Q: What does optPBE-vdW give for CuRh$_2$Si (Immm)?
A: The density of states N(E) averaged over approximately E$_F$ ± 0.4 eV is 0.475 states/eV per atom.

Task: estimate the MACE-MPA-0 (machine-learned potential) result for Mg$_2$CaEuSr$_2$ (I4/mmm) (remark: not the ground state).
Answer: Hill shear modulus 9.70 GPa, modulus of elasticity (Hill average) 24.14 GPa, elastic stiffness coefficient c$_{11}$ 32.50 GPa, elastic stiffness coefficient c$_{12}$ 3.77 GPa, elastic stiffness coefficient c$_{13}$ 13.44 GPa and elastic stiffness coefficient c$_{33}$ 17.27 GPa

Q: What does DFT-PBEsol give for GaY$_5$N$_6$ (P2/m)?
A: The volume is 13.6 Å³/atom.

Q: What does Hartree-Fock give for In4AsPSb2 (I-4)?
A: The calculated band-gap energy is 5.53 eV.

Q: What does DFT-r2SCAN give for Cd4SeS3 (Amm2)?
A: The mean nearest-neighbour (NN) distance of selenium for a coordination number of 4 is 2.640 Å.

Q: What does MS-PBEl give for ZnHg$_6$S$_2$Se$_5$ (R3m) (at the lattice parameters of Cd$_6$ZnS$_2$Se$_5$)?
A: The calculated band-gap energy is 0.00 eV.

Task: estimate the SCAN+rVV10 result for AlGaTe$_3$ (Cmc2$_1$).
Answer: electron band mass 0.25 m0

Task: estimate the DFT-PBEsol result for W2Mo (Cmcm).
Answer: wavenumber of the lowest-lying optical phonon at the Brillouin zone centre (negative if imaginary) 120.7 cm^-1

Task: estimate the rVV10 result for GeSe2 (P63mc) (remark: doubtful: it relaxed to a cell whose proportions differ from the given one's by over 8%).
Answer: density of states N(E) averaged over approximately E$_F$ ± 0.2 eV 0.353 states/eV per atom

Q: What does DFT-HSE06 give for half-Heusler IrTiAs (P = 4 GPa)?
A: The unit cell dimension a is 5.838 Å, the mass per unit volume is 10.52 g/cm3, the average nearest-neighbor distance ⟨d$_{NN}$⟩ is 2.528 Å, the shortest Ir nearest-neighbour distance is 2.528 Å, the longest Ir bond length in the first coordination shell is 2.528 Å and the relative volume change is -1.949 %.

Task: estimate the DFT (LDA) result for Hg$_2$Cd$_3$Se$_5$ (I-4m2) (-2% uniaxial strain parallel to [100]).
Answer: volume 27.6 Å³/atom

Task: estimate the vdW-DF result for K$_2$RbI$_3$ (P-3m1).
Answer: elastic stiffness coefficient c$_{13}$ 10.24 GPa, elastic stiffness coefficient c$_{33}$ 17.36 GPa, elastic stiffness coefficient c$_{44}$ 10.06 GPa, VRH Poisson's ratio 0.288, speed of sound (longitudinal, polycrystalline) 2.598 km/s and S-wave velocity of the polycrystalline material 1.417 km/s

Q: What does DFT-r2SCAN give for Mg2Si (Fm-3m) (-1% uniaxial strain along [111])?
A: The wavenumber of the lowest-lying optical phonon at the Brillouin zone centre (negative if imaginary) is 267.6 cm^-1.

Q: What does DFT (LDA) give for IrSr$_2$H$_5$ (I4mm) (remark: without LO-TO splitting)?
A: The highest-frequency Γ mode without LO–TO splitting is 1971 cm^-1.

Task: estimate the OFR2 result for Co$_2$WTa$_3$ (Fmm2).
Answer: density of states N(E) averaged over approximately E$_F$ ± 0.2 eV 0.849 states/eV per atom

Q: What does DFT-r2SCAN give for InTi$_3$B$_4$ (Pmmm)?
A: The mass per unit volume is 5.688 g/cm3, the average nearest-neighbor distance ⟨d$_{NN}$⟩ is 2.074 Å, the unit cell dimension a is 3.048 Å, the unit-cell parameter b is 3.290 Å, the unit-cell parameter c is 8.782 Å and the average Ti-site bond length (first coordination sphere) is 2.376 Å.

Q: What does DFT-PBEsol give for Mg$_3$HgTe$_4$ (P-43m)?
A: The calculated band-gap energy is 1.17 eV.

Task: estimate the DFT-PBEsol result for ZnMg$_3$O$_4$ (P-6m2) (+1% uniaxial strain parallel to [11-20]).
Answer: wavenumber of the lowest-lying optical phonon at the Brillouin zone centre (negative if imaginary) 149.4 cm^-1, average κ$_L$ at room temperature 28.10 W m-1 K-1, lattice thermal conductivity perpendicular to the c axis at room temperature 25.62 W m-1 K-1, κ$_L$ along the c axis at room temperature 33.05 W m-1 K-1 and directionally averaged lattice thermal conductivity at room temperature without isotope scattering 29.19 W m-1 K-1

Task: estimate the DFT (LDA) result for AlB$_3$PNAs$_2$ (Cm).
Answer: volume 12.3 Å³/atom

Q: What does DFT-PBEsol give for CdMgSi$_2$P$_4$ (I-4) ((001)-plane biaxial strain: +2.4%, cell clamped out of plane)?
A: The strain energy is 12.72 meV per atom and the mean biaxial stress (tension positive) is 3.874 GPa.

Task: estimate the DFT-r2SCAN result for NiTaHfSi$_3$ (Amm2).
Answer: E$_f$ -0.44 eV/atom

Q: What does r2SCANh give for Ca2AuBi (Fm-3m) (-2.25% biaxial strain in the (001) plane)?
A: The volume is 26.3 Å³/atom.

Task: estimate the MS-B86bl result for LuSbBr$_6$ (C2) (remark: doubtful).
Answer: electron band mass 2.30 m0

Task: estimate the DFT-r2SCAN result for Cu$_4$Si (I4/m) (+2.25% [001] uniaxial strain, lateral dimensions fixed).
Answer: average nearest-neighbor distance ⟨d$_{NN}$⟩ 2.461 Å, shortest Cu nearest-neighbour distance 2.461 Å and longest Cu bond length in the first coordination shell 2.600 Å